Task: estimate the SCAN result for ScAu5 (F-43m).
Answer: density of states within about 0.2 eV of the Fermi level 0.512 states/eV per atom

Q: What does HISS give for InCdPSe (R3m, #160)?
A: The calculated band gap is 1.78 eV.

Q: What does MS1 give for GaAlAu4Mg2Ca2 (C222, #21)?
A: The formation energy is -0.71 eV per atom.

Q: What does r2SCAN+D3(BJ) give for TiGeSn2S4Se4 (P1)?
A: The calculated band gap is 0.44 eV.

Task: estimate the AM05 result for NbYSe4 (I41/a, #88).
Answer: calculated band gap 0.44 eV

Task: estimate the HSE result for Au4V (C2/m, #12).
Answer: volume 17.2 Å³ per atom

Q: What does GGA-PBEsol give for CuAsO4 (I-4, #82)?
A: The elastic constant C13 is 32.82 GPa, the elastic constant C33 is 45.42 GPa, the elastic constant C44 is 26.66 GPa, the Poisson's ratio (Hill average) is 0.236, the longitudinal speed of sound in a polycrystal is 4.269 km/s and the transverse speed of sound in a polycrystal is 2.510 km/s.

Q: What does r²SCAN give for PtCuB2 (I-4m2, #119) (at 4.5 gigapascals)?
A: The volume is 12.3 Å³ per atom.